DFT results

Crystal; Symmetry; Method; Result
La5Zn2Ga; I4/mcm, No. 140; DFT-r2SCAN; "Vzz(Zn) 2.73 ×10²¹ V/m²; EFG asymmetry parameter η at the Zn site 0.55; magnitude of the Zn quadrupole coupling constant 8.05 MHz; highest ν_NQR(Zn) 2.30 MHz; Vzz(Ga) 3.14 ×10²¹ V/m²; magnitude of the Ga quadrupole coupling constant 13.0 MHz"
SrPt3Ge2; P6/mmm; DFT-r2SCAN; "Vzz(Pt) -4.19 ×10²¹ V/m²; EFG asymmetry parameter η at the Pt site 0.60"
ZrTi2NiIr2Al3; Amm2, No. 38; DFT-r2SCAN; "Vzz(Ir) 34.2 ×10²¹ V/m²; EFG asymmetry parameter η at the Ir site 0.11; magnitude of the Ir quadrupole coupling constant 675 MHz; highest ν_NQR(Ir) 338 MHz"
Rb3Na2HgF9; P-3m1, No. 164; DFT-r2SCAN; "Vzz(Hg) -0.67 ×10²¹ V/m²; EFG asymmetry parameter η at the Hg site 0.00"
K2HgZnBr6; R3, No. 146; r2SCAN+rVV10; "Vzz(Hg) 49.0 ×10²¹ V/m²; EFG asymmetry parameter η at the Hg site 0.00; magnitude of the Hg quadrupole coupling constant 458 MHz; highest ν_NQR(Hg) 229 MHz"
La8AuSn2; C2/m, No. 12; DFT-r2SCAN; "Vzz(Au) -6.18 ×10²¹ V/m²; EFG asymmetry parameter η at the Au site 0.04; magnitude of the Au quadrupole coupling constant 81.8 MHz; highest ν_NQR(Au) 40.9 MHz"
Mg3Pt12Si; P4/mmm, No. 123; DFT-r2SCAN; Vzz(Si) -0.27 ×10²¹ V/m²
SrLaIr4Ge4; P4/mmm, No. 123; DFT-r2SCAN; "Vzz(Ir) -1.87 ×10²¹ V/m²; EFG asymmetry parameter η at the Ir site 0.54; magnitude of the Ir quadrupole coupling constant 36.9 MHz; highest ν_NQR(Ir) 19.3 MHz"
RbHg2TiBr8; P-1; r2SCAN+U+rVV10; "Vzz(Hg) -31.5 ×10²¹ V/m²; EFG asymmetry parameter η at the Hg site 0.60"
YPtGe; P-6m2, No. 187; DFT-r2SCAN; "Vzz(Pt) 44.3 ×10²¹ V/m²; EFG asymmetry parameter η at the Pt site 0.00"
IrInSn3; Pmma, No. 51; DFT-r2SCAN; "Vzz(Ir) 6.09 ×10²¹ V/m²; EFG asymmetry parameter η at the Ir site 0.71; magnitude of the Ir quadrupole coupling constant 120 MHz; highest ν_NQR(Ir) 64.9 MHz"
BaNiIrGe2; I-4m2, No. 119; DFT-r2SCAN; "Vzz(Ir) 3.66 ×10²¹ V/m²; EFG asymmetry parameter η at the Ir site 0.00; magnitude of the Ir quadrupole coupling constant 72.2 MHz; highest ν_NQR(Ir) 36.1 MHz"